Relaxed structures from a DFT study of these cases:
- a Ga dangling bond (backed by two As and one O) with added S near the interface of Al2O3 on cation-terminated In0.5Ga0.5As(001)
- a Ga dangling bond (backed by two As and one O) near the interface of Al2O3 on cation-terminated In0.5Ga0.5As(001)

They can include metastable forms and reference structures, such as a clean host or a free molecule. Learned potentials proposed many of the starting structures, and made any amorphous part.

A periodic cell (Al58As48Ga28HIn28O98S, charge -1), relaxed in r2SCAN:
262
Lattice="11.849 0 0 0 11.7451 0 0.4268 0.5867 31.418" pbc="T T T"
In 6.544 5.621 0.026
In 0.473 0.117 0.056
Ga 9.118 3.131 0.105
O 7.887 10.594 0.123
Ga 2.676 3.311 0.245
In 11.449 6.602 0.276
In 6.148 0.065 0.45
Ga 8.987 9.276 0.845
Ga 2.925 9.179 0.861
As 4.393 4.747 1.518
As 7.661 1.814 1.658
As 10.271 4.714 1.666
As 7.544 7.472 1.746
As 1.687 1.672 1.827
As 1.562 7.476 1.831
As 10.557 10.784 1.882
As 4.439 10.639 2.009
In 0.06 3.222 3.133
In 5.932 3.272 3.081
Ga 9.031 0.368 3.229
Ga 3.116 6.09 3.196
Ga 8.894 6.081 3.247
In 6.011 8.967 3.291
In 0.089 9.121 3.319
Ga 3.015 0.355 3.397
As 1.698 4.646 4.639
As 7.644 10.549 4.629
As 4.468 1.806 4.72
As 10.315 1.844 4.72
As 7.527 4.638 4.69
As 4.343 7.599 4.738
As 10.304 7.58 4.676
As 1.692 10.555 4.792
In 6.039 0.252 6.141
In 0.099 6.136 6.127
Ga 8.964 9.081 6.139
In 11.895 0.314 6.174
Ga 3.046 3.226 6.166
Ga 8.922 3.236 6.189
In 5.983 6.138 6.182
Ga 3.029 9.09 6.236
As 7.589 1.74 7.646
As 1.673 1.767 7.63
As 10.314 4.703 7.615
As 1.649 7.611 7.648
As 7.583 7.64 7.618
As 4.417 10.569 7.64
As 10.309 10.552 7.617
As 4.39 4.676 7.65
Ga 3.033 0.292 9.1
Ga 8.954 0.267 9.103
In 5.988 3.206 9.13
In 11.895 3.221 9.097
Ga 3.027 6.146 9.1
Ga 8.959 6.177 9.087
In 5.981 9.083 9.123
In 11.886 9.085 9.114
As 1.633 4.712 10.544
As 1.64 10.574 10.546
As 4.39 1.738 10.591
As 10.316 1.736 10.566
As 7.595 4.717 10.557
As 4.389 7.589 10.571
As 10.31 7.605 10.595
As 7.588 10.55 10.567
Ga 2.988 3.243 11.993
Ga 8.967 3.247 12.015
Ga 2.98 9.064 11.984
Ga 8.913 9.061 12.047
In 6.024 0.279 12.066
In 11.908 0.282 12.071
In 6.009 6.157 12.091
In 11.933 6.161 12.092
As 4.387 10.478 13.401
As 1.639 1.817 13.487
As 7.593 1.836 13.491
As 10.364 4.642 13.53
As 4.298 4.726 13.466
As 1.643 7.673 13.547
As 10.252 10.552 13.485
As 7.588 7.628 13.586
Ga 3.037 11.991 14.766
Ga 8.949 0.337 14.937
In 5.798 3.177 14.905
Ga 8.985 6.085 14.996
Ga 3.071 6.249 15.042
In 5.838 9.018 15.038
In 11.784 9.071 15.003
In 11.949 3.243 15.122
As 1.629 10.642 16.242
As 4.452 1.474 16.339
As 7.56 4.474 16.319
As 7.389 10.768 16.294
As 10.429 1.577 16.53
As 1.722 4.766 16.517
As 4.595 7.375 16.622
As 10.357 7.515 16.576
Ga 2.892 8.878 17.394
Ga 8.753 9.162 17.462
Ga 3.064 2.975 17.617
Ga 8.858 2.915 17.84
In 0.506 0.455 18.044
O 1.462 7.892 18.157
In 6.121 0.431 18.274
In 7.618 6.041 18.344
In 12.075 6.117 18.327
O 7.49 8.098 18.421
O 1.659 2.129 18.596
O 7.916 1.607 18.9
O 4.375 3.329 18.932
S 9.675 4.743 19.048
O 2.82 9.943 19.065
O 8.768 10.192 19.114
O 3.538 6.061 19.516
O 4.371 0.674 19.587
Al 1.36 8.901 19.574
Al 4.711 4.849 19.733
O 5.757 10.211 19.661
O 0.909 4.659 19.812
Al 7.257 9.278 19.751
O 11.52 9.327 19.838
O 6.249 5.752 19.89
O 11.703 11.758 19.962
Al 1.223 2.971 20.081
Al 10.228 10.646 20.117
Al 4.06 10.739 20.094
O 11.817 6.965 20.509
Al 4.417 2.241 20.555
Al 8.073 1.5 20.727
O 11.517 2.517 20.79
O 6.321 2.199 20.885
Al 3.197 6.816 20.986
O 2.297 8.288 20.956
O 9.626 0.505 21.103
O 2.668 2.906 21.106
O 7.259 8.2 21.204
Al 0.56 5.536 21.273
Al 11.039 8.352 21.35
O 4.819 4.034 21.356
Al 6.267 6.707 21.419
O 9.625 9.563 21.423
O 8.607 3.09 21.534
Al 11.465 0.862 21.621
O 3.225 10.61 21.774
Al 10.351 3.32 21.9
Al 6.744 3.699 21.902
O 7.401 11.928 21.899
O 2.229 5.683 22.021
O 4.625 6.956 22.017
O 4.36 1.187 22.156
O 11.059 4.916 22.263
O 1.293 0.921 22.375
Al 3.156 4.08 22.421
O 6.987 5.432 22.417
O 9.933 7.403 22.491
Al 8.537 8.566 22.507
O 0.378 9.058 22.529
Al 2.198 9.242 22.456
Al 6.04 1.088 22.583
Al 9.025 11.494 22.788
Al 2.923 12.105 22.788
O 10.903 11.454 23.035
O 11.059 2.325 23.217
O 6.553 2.697 23.351
Al 10.347 6.032 23.487
O 1.666 3.75 23.599
O 2.927 8.107 23.641
O 4.224 4.75 23.696
O 8.586 9.974 23.679
Al 1.095 2.064 23.768
Al 3.849 6.559 23.788
O 7.637 7.695 23.846
Al 11.853 10.236 23.815
O 8.877 1.168 23.941
Al 7.354 5.988 24.073
O 1.835 10.339 24.069
O 2.85 1.287 24.337
O 9.023 5.188 24.265
O 6.219 0.456 24.363
O 11.812 6.373 24.447
Al 7.372 1.781 24.587
Al 1.236 5.104 24.718
O 5.305 6.796 24.762
Al 10.363 1.67 24.865
Al 8.21 8.947 25.103
Al 2.445 8.991 25.096
O 12.14 1.45 25.214
Al 5.092 4.682 25.245
O 11.064 9.558 25.236
O 6.86 4.793 25.277
O 2.681 5.932 25.256
O 6.387 9.543 25.401
O 9.51 7.574 25.566
Al 8.591 4.131 25.716
Al 11.448 7.774 25.705
O 10.282 3.342 25.774
Al 6.114 11.23 25.84
Al 3.736 1.474 25.862
Al 5.429 8.156 25.901
O 4.67 3.04 25.963
O 7.868 2.512 26.064
O 1.289 8.318 26.217
O 3.766 8.767 26.226
O 9.794 0.493 26.261
O 1.074 4.302 26.304
O 4.612 11.815 26.531
O 8.626 9.704 26.701
Al 10.324 10.504 26.692
Al 0.78 1.048 26.824
O 4.575 5.363 26.922
Al 2.66 5.105 27.014
O 2.435 1.494 27.108
Al 11.459 3.66 27.08
Al 9.419 6.646 27.058
O 11.182 6.569 27.053
O 6.606 7.472 27.092
O 12.138 11.174 27.06
O 6.982 12.045 27.201
Al 8.5 1.263 27.349
O 8.784 5.027 27.265
Al 2.635 8.097 27.597
Al 4.898 3.663 27.732
O 11.591 2.065 27.863
O 1.958 6.45 27.984
Al 7.663 8.832 28.035
Al 5.636 6.329 28.136
O 3.14 3.808 28.206
O 10.855 9.449 28.211
Al 5.446 12.107 28.343
Al 12.148 6.202 28.449
O 4.198 7.563 28.415
O 4.95 2.093 28.469
O 8.856 2.65 28.535
O 6.315 4.606 28.477
O 8.896 7.456 28.47
O 6.092 9.707 28.455
Al 0.391 10.419 28.619
Al 3.114 1.955 28.745
Al 8.059 4.206 28.722
O 11.781 4.49 28.681
O 1.987 9.524 28.694
O 9.262 12.035 28.807
O 3.741 11.899 29.135
Al 10.571 1.419 29.212
Al 5.222 8.563 29.44
Al 10.023 8.47 29.46
O 8.468 9.494 29.523
O 11.466 7.179 29.681
O 11.766 11.775 29.716
O 6.21 7.107 29.756
Al 3.051 10.475 29.762
Al 8.094 11.153 29.779
O 6.542 12.03 29.825
O 1.752 2.129 29.91
Al 0.664 3.531 30.013
O 8.355 4.738 30.437
O 10.916 2.675 30.566
O 4.203 9.383 30.591
H 4.148 3.25 30.698
O 1.507 4.651 31.062
O 10.476 8.805 31.184
O 2.158 10.787 31.244

A periodic cell (Al58As48Ga28HIn28O98S, charge +1), relaxed in r2SCAN:
262
Lattice="11.849 0 0 0 11.7451 0 0.4268 0.5867 31.418" pbc="T T T"
In 6.545 5.641 0.026
In 0.474 0.112 0.075
Ga 9.109 3.141 0.107
O 7.913 10.61 0.128
Ga 2.683 3.315 0.248
In 11.44 6.618 0.281
In 6.158 0.067 0.458
Ga 2.928 9.18 0.869
Ga 8.999 9.287 0.861
As 4.404 4.749 1.514
As 7.669 1.818 1.663
As 10.276 4.719 1.665
As 1.699 1.675 1.831
As 1.567 7.475 1.832
As 7.556 7.479 1.751
As 10.571 10.786 1.9
As 4.447 10.641 2.009
In 0.071 3.228 3.125
In 5.945 3.279 3.08
Ga 9.042 0.377 3.233
Ga 3.126 6.09 3.19
Ga 8.906 6.084 3.248
In 6.021 8.973 3.288
In 0.109 9.12 3.327
Ga 3.031 0.359 3.398
As 1.714 4.644 4.636
As 7.66 10.549 4.628
As 4.486 1.81 4.721
As 10.332 1.851 4.721
As 7.544 4.639 4.696
As 4.357 7.6 4.734
As 10.32 7.58 4.68
As 1.713 10.558 4.798
In 6.059 0.254 6.132
In 0.121 6.135 6.118
Ga 8.982 9.084 6.132
In 11.913 0.321 6.164
Ga 3.063 3.227 6.158
Ga 8.944 3.241 6.188
In 6.001 6.147 6.171
Ga 3.053 9.09 6.231
As 7.611 1.737 7.645
As 1.696 1.766 7.63
As 4.407 4.683 7.643
As 10.348 4.7 7.622
As 1.674 7.608 7.646
As 7.607 7.639 7.619
As 4.444 10.569 7.643
As 10.329 10.557 7.613
Ga 3.057 0.29 9.085
Ga 8.981 0.271 9.092
In 6.008 3.213 9.1
In 11.932 3.219 9.098
Ga 3.05 6.146 9.089
Ga 8.99 6.178 9.07
In 6.016 9.088 9.115
In 11.911 9.087 9.088
As 7.63 4.706 10.539
As 1.663 10.569 10.538
As 10.349 1.73 10.571
As 4.407 1.756 10.576
As 1.67 4.716 10.561
As 4.424 7.583 10.567
As 10.341 7.612 10.586
As 7.622 10.554 10.575
Ga 3.006 9.054 11.947
In 6.052 0.316 12.023
Ga 3.027 3.246 11.995
Ga 8.996 3.244 11.993
Ga 8.966 9.073 12.034
In 11.936 0.265 12.062
In 6.055 6.149 12.053
In 11.946 6.16 12.075
As 4.39 10.517 13.342
As 1.637 1.84 13.485
As 7.644 1.827 13.487
As 4.421 4.673 13.484
As 10.363 4.654 13.537
As 1.671 7.667 13.541
As 10.316 10.52 13.52
As 7.658 7.594 13.563
Ga 3.06 0.284 14.714
Ga 8.991 0.33 14.914
Ga 3.062 6.149 14.912
In 5.978 9.132 14.859
In 5.975 3.198 14.984
Ga 9.054 6.105 15.039
In 11.911 3.236 15.112
In 11.806 8.998 15.057
As 1.603 10.723 16.187
As 4.503 1.462 16.296
As 7.473 10.731 16.274
As 4.49 7.588 16.376
As 7.658 4.578 16.505
As 1.785 4.72 16.461
As 10.354 1.63 16.586
As 10.411 7.432 16.687
Ga 2.898 9.092 17.399
Ga 8.784 9.1 17.483
Ga 3.078 2.907 17.562
In 6.414 6.461 17.769
In 0.442 0.471 18.025
Ga 8.691 2.779 17.995
O 1.53 8.039 18.138
In 6.04 12.03 18.195
In 0.577 6.188 18.307
O 7.406 8.152 18.376
O 1.658 2.114 18.548
O 7.764 1.391 18.913
O 4.309 3.348 18.923
O 2.805 10.063 19.088
O 8.754 10.165 19.106
O 3.252 6.044 19.497
O 4.385 0.693 19.608
Al 1.355 9.007 19.582
O 5.724 10.212 19.646
Al 4.502 4.894 19.705
Al 7.238 9.289 19.734
S 8.908 4.177 19.803
O 0.753 4.615 19.774
O 5.954 5.923 19.76
O 11.494 9.326 19.812
Al 1.222 2.954 20.027
O 11.688 11.732 19.958
Al 10.198 10.631 20.11
Al 4.06 10.778 20.147
Al 4.373 2.248 20.526
O 11.855 6.981 20.466
Al 7.981 1.427 20.704
O 11.594 2.443 20.809
O 6.33 2.359 20.944
O 2.292 8.363 20.945
Al 3.095 6.844 20.999
O 9.581 0.482 21.098
O 2.617 2.891 21.093
O 8.901 3.09 21.184
Al 0.511 5.539 21.239
O 7.219 8.221 21.184
O 4.64 4.101 21.322
Al 6.192 6.756 21.332
Al 11.035 8.346 21.329
O 9.614 9.544 21.407
Al 11.493 0.793 21.62
O 3.263 10.626 21.819
Al 10.553 3.287 21.939
O 7.337 11.946 21.894
O 2.153 5.673 22.015
O 4.553 6.949 21.978
Al 6.253 3.813 22.055
O 4.353 1.247 22.162
O 11.057 4.927 22.267
O 1.297 0.879 22.41
Al 3.038 4.074 22.442
O 6.873 5.455 22.355
O 9.927 7.388 22.456
Al 8.523 8.558 22.484
O 0.365 9.068 22.512
Al 2.188 9.266 22.481
Al 6.016 1.097 22.64
Al 9.014 11.499 22.791
Al 2.938 12.115 22.817
O 10.887 11.438 23.022
O 11.086 2.301 23.26
O 6.549 2.718 23.382
Al 10.312 6.049 23.509
O 1.631 3.727 23.614
O 2.902 8.092 23.633
O 4.243 4.711 23.654
O 8.564 9.978 23.656
Al 1.106 2.02 23.817
Al 3.831 6.549 23.781
O 7.631 7.691 23.815
Al 11.834 10.223 23.823
O 8.867 1.219 23.895
Al 7.29 5.998 24.044
O 1.819 10.322 24.078
O 8.966 5.168 24.204
O 6.218 0.461 24.373
O 2.852 1.289 24.358
O 11.79 6.363 24.454
Al 7.369 1.783 24.619
Al 1.208 5.097 24.736
O 5.304 6.788 24.725
Al 10.348 1.677 24.901
Al 8.197 8.941 25.088
Al 2.429 8.969 25.103
O 12.126 1.425 25.244
O 6.823 4.788 25.244
O 2.692 5.892 25.217
O 11.041 9.549 25.236
Al 5.053 4.683 25.266
O 6.372 9.534 25.375
O 9.496 7.546 25.539
Al 8.567 4.147 25.703
Al 11.432 7.769 25.719
O 10.274 3.362 25.765
Al 3.728 1.467 25.901
Al 5.418 8.147 25.892
Al 6.104 11.213 25.854
O 4.65 3.041 25.968
O 7.867 2.527 26.073
O 9.754 0.49 26.238
O 1.273 8.302 26.217
O 3.754 8.737 26.219
O 1.065 4.296 26.314
O 4.598 11.795 26.526
O 8.609 9.691 26.685
Al 10.303 10.503 26.703
Al 0.766 1.037 26.86
O 4.553 5.368 26.924
Al 2.648 5.087 27.037
O 2.42 1.485 27.128
Al 11.442 3.662 27.095
Al 9.398 6.648 27.058
O 11.162 6.563 27.059
O 6.588 7.465 27.078
O 12.105 11.167 27.073
O 6.974 12.049 27.192
O 8.753 5.033 27.251
Al 8.486 1.27 27.369
Al 2.625 8.091 27.613
Al 4.89 3.658 27.749
O 11.559 2.06 27.864
O 1.94 6.443 27.976
Al 7.641 8.833 28.032
Al 5.622 6.335 28.146
O 3.137 3.799 28.219
O 10.832 9.439 28.209
O 4.184 7.559 28.426
O 6.06 9.715 28.42
Al 5.444 12.083 28.359
O 4.944 2.075 28.456
O 8.825 2.656 28.54
O 6.296 4.612 28.479
Al 12.13 6.2 28.459
O 8.874 7.46 28.463
Al 12.219 10.404 28.633
Al 8.042 4.214 28.728
O 11.774 4.487 28.688
O 1.973 9.519 28.694
Al 3.11 1.943 28.769
O 9.267 12.034 28.796
O 3.736 11.892 29.144
Al 10.578 1.407 29.236
Al 5.212 8.574 29.437
Al 10 8.467 29.465
O 8.442 9.498 29.515
O 6.216 7.128 29.745
O 11.446 7.179 29.684
O 11.761 11.765 29.727
Al 3.036 10.471 29.77
Al 8.107 11.159 29.791
O 6.549 12.021 29.828
O 1.734 2.12 29.912
Al 0.658 3.53 30.03
O 8.349 4.752 30.435
O 10.907 2.675 30.571
O 4.198 9.387 30.592
H 4.14 3.241 30.691
O 1.512 4.65 31.064
O 10.471 8.821 31.178
O 2.149 10.779 31.252

A periodic cell (Al58As48Ga28HIn28O98S, net moment 1 μB), relaxed in r2SCAN:
262
Lattice="11.849 0 0 0 11.7451 0 0.4268 0.5867 31.418" pbc="T T T"
In 6.551 5.622 0.028
In 0.471 0.12 0.057
Ga 9.119 3.135 0.106
O 7.897 10.602 0.125
Ga 2.673 3.313 0.24
In 11.457 6.604 0.276
In 6.155 0.07 0.453
Ga 8.995 9.282 0.844
Ga 2.927 9.184 0.868
As 4.401 4.745 1.519
As 7.669 1.817 1.664
As 10.279 4.717 1.667
As 7.556 7.475 1.746
As 1.697 1.671 1.827
As 1.57 7.476 1.835
As 10.566 10.787 1.886
As 4.448 10.642 2.011
In 0.073 3.225 3.125
In 5.944 3.277 3.081
Ga 9.042 0.373 3.228
Ga 3.13 6.091 3.192
Ga 8.907 6.085 3.245
In 6.024 8.97 3.285
In 0.102 9.124 3.317
Ga 3.029 0.358 3.396
As 1.714 4.643 4.636
As 7.659 10.549 4.628
As 4.483 1.808 4.722
As 10.333 1.847 4.719
As 7.544 4.64 4.695
As 4.359 7.601 4.736
As 10.318 7.583 4.678
As 1.708 10.556 4.794
In 6.059 0.254 6.133
In 0.119 6.136 6.114
Ga 8.982 9.086 6.135
In 11.913 0.319 6.167
Ga 3.063 3.228 6.161
Ga 8.945 3.24 6.185
In 6.001 6.145 6.175
Ga 3.048 9.088 6.23
As 7.612 1.741 7.642
As 1.695 1.766 7.631
As 4.408 4.681 7.647
As 10.346 4.7 7.617
As 1.671 7.604 7.645
As 7.606 7.641 7.62
As 4.44 10.567 7.636
As 10.329 10.556 7.617
Ga 3.057 0.286 9.087
Ga 8.981 0.278 9.095
In 6.014 3.215 9.11
In 11.934 3.227 9.1
Ga 3.046 6.143 9.096
Ga 8.988 6.174 9.072
In 6.008 9.089 9.115
In 11.908 9.079 9.095
As 7.625 4.716 10.549
As 1.667 10.56 10.534
As 4.415 1.746 10.573
As 10.345 1.746 10.568
As 1.674 4.709 10.572
As 4.416 7.586 10.565
As 10.339 7.598 10.587
As 7.614 10.561 10.564
In 6.051 0.31 12.042
In 11.94 0.273 12.043
Ga 3.037 3.227 12.004
Ga 9.001 3.263 12.01
Ga 3.006 9.052 11.966
Ga 8.948 9.066 12.017
In 6.042 6.158 12.066
In 11.948 6.152 12.094
As 4.399 10.507 13.363
As 1.665 1.8 13.479
As 7.647 1.833 13.489
As 4.416 4.673 13.491
As 10.296 10.53 13.46
As 10.367 4.659 13.561
As 7.615 7.637 13.562
As 1.671 7.666 13.551
Ga 3.078 12.003 14.764
Ga 8.981 0.298 14.897
Ga 3.056 6.137 14.945
In 5.962 3.175 14.999
Ga 9.028 6.165 15.013
In 5.941 9.14 14.95
In 11.801 9.064 15.011
In 11.934 3.187 15.097
As 1.643 10.657 16.227
As 4.503 1.472 16.348
As 7.429 10.803 16.318
As 1.774 4.677 16.45
As 4.467 7.546 16.434
As 10.464 1.477 16.506
As 7.689 4.625 16.48
As 10.359 7.555 16.602
Ga 2.784 8.931 17.505
Ga 8.737 9.168 17.511
Ga 3.081 2.92 17.636
In 6.436 6.456 17.822
Ga 8.97 2.722 17.941
In 0.574 0.384 18.117
In 12.079 5.989 18.147
O 1.422 7.811 18.167
In 6.067 0.398 18.326
O 7.368 8.197 18.393
O 1.63 2.148 18.596
S 9.638 4.694 18.761
O 7.915 1.524 18.932
O 4.364 3.319 18.947
O 2.711 9.918 19.115
O 8.722 10.198 19.157
O 3.499 6.047 19.52
O 4.282 0.676 19.597
Al 1.173 8.634 19.688
O 5.688 10.245 19.662
O 0.834 4.702 19.782
Al 4.656 4.821 19.789
O 6.157 5.803 19.807
Al 7.199 9.321 19.769
O 11.402 9.336 19.829
O 11.685 11.77 20
Al 1.188 3.009 20.076
Al 3.964 10.737 20.11
Al 10.184 10.686 20.143
Al 4.389 2.228 20.58
O 11.945 7.117 20.554
Al 8.058 1.485 20.762
O 11.493 2.543 20.789
O 6.307 2.178 20.877
Al 3.215 6.815 21.007
O 2.349 8.296 20.987
O 9.617 0.531 21.125
O 2.64 2.948 21.095
O 7.229 8.233 21.203
Al 0.561 5.601 21.251
O 4.817 4.014 21.38
Al 6.273 6.708 21.366
Al 10.981 8.422 21.399
O 8.603 3.111 21.497
O 9.584 9.652 21.498
Al 11.452 0.893 21.654
O 3.206 10.63 21.801
Al 10.34 3.344 21.913
Al 6.745 3.686 21.893
O 7.383 11.907 21.906
O 2.221 5.681 22.01
O 4.643 6.944 22.02
O 4.34 1.203 22.174
O 11.028 4.972 22.196
O 1.285 0.95 22.389
Al 3.127 4.086 22.447
O 6.993 5.431 22.362
O 9.898 7.431 22.473
Al 8.485 8.592 22.528
O 0.371 9.112 22.523
Al 2.197 9.257 22.471
Al 6.023 1.072 22.598
Al 9.022 11.468 22.801
Al 2.905 12.115 22.819
O 10.898 11.483 23.07
O 11.048 2.35 23.219
O 6.559 2.686 23.339
Al 10.33 6.057 23.472
O 1.645 3.768 23.607
O 4.21 4.757 23.704
O 2.922 8.115 23.653
O 8.553 9.978 23.721
Al 1.09 2.082 23.791
Al 3.841 6.566 23.807
O 7.616 7.687 23.847
Al 11.858 10.267 23.842
O 8.865 1.169 23.932
Al 7.348 5.974 24.037
O 1.838 10.354 24.088
O 9.018 5.177 24.229
O 6.204 0.454 24.369
O 2.837 1.312 24.354
O 11.797 6.386 24.431
Al 7.364 1.776 24.591
Al 1.219 5.12 24.732
O 5.292 6.793 24.779
Al 10.348 1.665 24.867
Al 8.188 8.934 25.128
Al 2.441 8.997 25.113
O 12.125 1.451 25.218
O 6.856 4.79 25.248
O 11.054 9.56 25.239
Al 5.087 4.694 25.253
O 2.668 5.941 25.263
O 6.371 9.537 25.415
O 9.497 7.565 25.56
Al 8.584 4.132 25.705
Al 11.438 7.781 25.71
O 10.273 3.344 25.769
Al 6.101 11.226 25.848
Al 3.731 1.483 25.879
Al 5.417 8.151 25.921
O 4.668 3.047 25.967
O 7.861 2.515 26.063
O 1.278 8.32 26.222
O 3.757 8.768 26.243
O 9.779 0.49 26.257
O 1.061 4.308 26.31
O 4.601 11.816 26.536
O 8.617 9.693 26.717
Al 10.31 10.504 26.702
Al 0.77 1.05 26.831
O 4.569 5.366 26.93
Al 2.653 5.107 27.023
O 2.424 1.497 27.116
Al 11.445 3.661 27.084
Al 9.409 6.646 27.061
O 11.174 6.569 27.05
O 6.604 7.468 27.103
O 12.126 11.176 27.063
O 6.973 12.046 27.202
O 8.772 5.027 27.255
Al 8.491 1.263 27.351
Al 2.628 8.098 27.611
Al 4.892 3.665 27.738
O 11.579 2.066 27.864
O 1.949 6.451 27.99
Al 5.632 6.328 28.149
Al 7.657 8.824 28.053
O 3.134 3.809 28.211
O 10.849 9.447 28.214
Al 12.138 6.202 28.449
O 4.194 7.561 28.425
Al 5.441 12.108 28.351
O 4.942 2.093 28.471
O 8.852 2.649 28.535
O 6.311 4.606 28.481
O 8.894 7.45 28.478
O 6.09 9.706 28.465
Al 12.233 10.42 28.623
Al 8.056 4.206 28.721
O 11.77 4.491 28.684
O 1.98 9.526 28.701
Al 3.107 1.955 28.753
O 9.257 12.031 28.803
O 3.736 11.901 29.142
Al 10.562 1.42 29.215
Al 10.022 8.468 29.466
Al 5.216 8.564 29.45
O 8.466 9.489 29.537
O 11.461 7.178 29.684
O 11.76 11.777 29.719
O 6.208 7.109 29.764
Al 3.045 10.477 29.769
Al 8.093 11.15 29.781
O 6.543 12.032 29.829
O 1.745 2.133 29.916
Al 0.657 3.535 30.016
O 8.355 4.739 30.437
O 10.911 2.676 30.57
O 4.198 9.385 30.598
H 4.148 3.263 30.692
O 1.502 4.654 31.066
O 10.487 8.811 31.187
O 2.155 10.79 31.253
